At the DFT-LDA level, ZnGaPS in R3m, rhombohedral (-1% biaxial strain in the (0001) plane) shows a volume per atom of 19.1 Å³/atom. At the optB88-vdW level, delafossite CuRhO2 in R-3m (-1.6% uniaxial strain along [1-100]) (remark: doubtful) shows a hole conductivity effective mass (directional harmonic mean) of 1.977 mₑ. According to DFT (PBEsol), Zn4S3Se in P3m1, trigonal has a cell length a of 3.835 angstrom, a c-axis lattice parameter of 12.57 angstrom, a D_calc of 4.531 g/cc, a mean NN distance of 2.332 angstrom, a shortest bond length from Zn to its first coordination sphere of 2.311 angstrom and a first-shell Zn bond distance (max.) of 2.443 angstrom. According to PET-MAD-S 1.6 (machine-learned potential), SrLaGaO4 in I4mm, tetragonal (-0.5% biaxial strain in the (100) plane) has an E_strain of 0.572 meV per atom and an average in-plane normal stress (+ tensile, − compressive) of -1.402 GPa.